{"compound": "tetragonal Al3AsP2", "space_group": "I-4m2, No. 119", "method": "HSE06", "calculated bandgap [eV]": 2.16}
{"compound": "WSi4As2P4", "space_group": "P-6m2", "method": "HSE06", "calculated bandgap [eV]": 0.81}
{"compound": "rhombohedral MgSi8C8", "space_group": "R-3m, No. 166", "method": "HSE06", "calculated bandgap [eV]": 2.66}
{"compound": "Sr2SF2", "space_group": "P-3m1", "method": "PBE0", "calculated bandgap [eV]": 5.38}
{"compound": "monoclinic BiSbTe2Se2", "space_group": "Cm, No. 8", "method": "HSE06", "calculated bandgap [eV]": 0.94}
{"compound": "tetragonal SrO2", "space_group": "I4/mmm, No. 139", "method": "PBE0", "calculated bandgap [eV]": 5.35}
{"compound": "tetragonal ZnSiSe3", "space_group": "I-42d, No. 122", "method": "HSE06", "calculated bandgap [eV]": 3.07}
{"compound": "rhombohedral Si2B3O7N", "space_group": "R32, No. 155", "method": "r2SCAN", "calculated bandgap [eV]": 5.91}
{"compound": "hexagonal Mg2W3O8", "space_group": "P63mc, No. 186", "method": "HSE06", "calculated bandgap [eV]": 3.04}
{"compound": "tetragonal Ti3SnO8", "space_group": "P-4m2, No. 115", "method": "HSE06", "calculated bandgap [eV]": 3.71}
{"compound": "LaScNi2Bi2", "space_group": "P-4m2", "method": "r2SCAN", "calculated bandgap [eV]": 0.32}
{"compound": "tetragonal Ta4OsBeSi2", "space_group": "I4/mcm, No. 140", "method": "PBEsol", "calculated bandgap [eV]": 0.00}